First-principles data

1. AgCuZnSiTe2Se2 (space group P1): DFT-PBEsol polycrystalline P-wave velocity 3.960 km s⁻¹, polycrystalline shear wave velocity 1.981 km s⁻¹, Debye temperature ΘD from the average sound velocity 227.4 K
2. cubic NbBaO3, at 5 GPa: PET-OMAD-S (machine-learned potential) polycrystalline P-wave velocity 6.853 km s⁻¹, polycrystalline shear wave velocity 3.724 km s⁻¹, Debye temperature ΘD from the average sound velocity 523.0 K
3. In2Bi2SrBa3S10 (space group #8): DFT-PBEsol polycrystalline P-wave velocity 3.781 km s⁻¹, polycrystalline shear wave velocity 2.090 km s⁻¹, Debye temperature ΘD from the average sound velocity 234.2 K
4. AgNi4La (space group #216): PET-OMat-S (machine-learned potential) polycrystalline P-wave velocity 4.484 km s⁻¹, polycrystalline shear wave velocity 2.216 km s⁻¹, Debye temperature ΘD from the average sound velocity 299.9 K
5. Ba2RuTaO6 (space group Fm-3m): PET-OMat-S (machine-learned potential) polycrystalline P-wave velocity 5.814 km s⁻¹, polycrystalline shear wave velocity 3.165 km s⁻¹, Debye temperature ΘD from the average sound velocity 439.6 K
6. Co5As (space group #65): DFT-PBEsol polycrystalline P-wave velocity 5.973 km s⁻¹, polycrystalline shear wave velocity 3.101 km s⁻¹, Debye temperature ΘD from the average sound velocity 468.4 K
7. In2MgBa (space group #225): DFT (LDA) polycrystalline P-wave velocity 2.781 km s⁻¹, polycrystalline shear wave velocity 0.879 km s⁻¹, Debye temperature ΘD from the average sound velocity 98.66 K
8. Mg2Ge2AsP3 (space group #5): DFT-PBEsol polycrystalline P-wave velocity 5.593 km s⁻¹, polycrystalline shear wave velocity 2.943 km s⁻¹, Debye temperature ΘD from the average sound velocity 346.8 K
9. Cr3Si-type NiV3: PET-OMAD-S (machine-learned potential) polycrystalline P-wave velocity 6.834 km s⁻¹, polycrystalline shear wave velocity 3.759 km s⁻¹, Debye temperature ΘD from the average sound velocity 542.0 K
10. Ga2B3P5 (space group Imm2): DFT-r2SCAN polycrystalline P-wave velocity 8.465 km s⁻¹, polycrystalline shear wave velocity 5.323 km s⁻¹, Debye temperature ΘD from the average sound velocity 712.4 K
11. MoV4Zr (space group #216): DFT-PBEsol polycrystalline P-wave velocity 5.557 km s⁻¹, polycrystalline shear wave velocity 1.916 km s⁻¹, Debye temperature ΘD from the average sound velocity 263.7 K
12. ZnMgCa4P2As2 (space group #8): DFT-PBEsol polycrystalline P-wave velocity 5.399 km s⁻¹, polycrystalline shear wave velocity 3.163 km s⁻¹, Debye temperature ΘD from the average sound velocity 366.9 K
13. MnInSn (space group Pmmm): DFT-PBEsol polycrystalline P-wave velocity 3.946 km s⁻¹, polycrystalline shear wave velocity 2.225 km s⁻¹, Debye temperature ΘD from the average sound velocity 268.9 K
14. Sr3CaGe4 (space group Cm): DFT-PBEsol polycrystalline P-wave velocity 4.283 km s⁻¹, polycrystalline shear wave velocity 2.569 km s⁻¹, Debye temperature ΘD from the average sound velocity 282.1 K
15. Ni2CoFe (space group #123): DFT-PBEsol polycrystalline P-wave velocity 6.476 km s⁻¹, polycrystalline shear wave velocity 3.553 km s⁻¹, Debye temperature ΘD from the average sound velocity 537.2 K
16. Cu2Al2Se3S (space group C2): DFT-PBEsol polycrystalline P-wave velocity 5.098 km s⁻¹, polycrystalline shear wave velocity 2.608 km s⁻¹, Debye temperature ΘD from the average sound velocity 318.3 K
17. PtCr2 (space group #227): PET-OMat-S (machine-learned potential) polycrystalline P-wave velocity 5.071 km s⁻¹, polycrystalline shear wave velocity 2.558 km s⁻¹, Debye temperature ΘD from the average sound velocity 365.2 K
18. Co4LuYGe4 (space group #65): HISS polycrystalline P-wave velocity 5.775 km s⁻¹, polycrystalline shear wave velocity 3.456 km s⁻¹, Debye temperature ΘD from the average sound velocity 461.6 K
19. CdZn2Ge3As6 (space group #5): DFT-PBEsol polycrystalline P-wave velocity 4.434 km s⁻¹, polycrystalline shear wave velocity 2.398 km s⁻¹, Debye temperature ΘD from the average sound velocity 279.2 K
20. NbW3Ni2Al6 (space group R3m): DFT-PBEsol polycrystalline P-wave velocity 6.389 km s⁻¹, polycrystalline shear wave velocity 3.835 km s⁻¹, Debye temperature ΘD from the average sound velocity 526.6 K
21. EuAgMgCa (space group #216): PET-OMat-S (machine-learned potential) (remark: not the ground state) polycrystalline P-wave velocity 3.164 km s⁻¹, polycrystalline shear wave velocity 1.712 km s⁻¹, Debye temperature ΘD from the average sound velocity 185.4 K
22. Al3In2Sb5 (space group #44): DFT-PBEsol polycrystalline P-wave velocity 4.120 km s⁻¹, polycrystalline shear wave velocity 2.282 km s⁻¹, Debye temperature ΘD from the average sound velocity 240.5 K
23. AlGaInSb3 (space group #20): DFT-PBEsol polycrystalline P-wave velocity 4.027 km s⁻¹, polycrystalline shear wave velocity 2.259 km s⁻¹, Debye temperature ΘD from the average sound velocity 239.3 K
24. Sn2AlGaFe4 (space group #47): DFT-PBEsol polycrystalline P-wave velocity 5.933 km s⁻¹, polycrystalline shear wave velocity 3.315 km s⁻¹, Debye temperature ΘD from the average sound velocity 466.4 K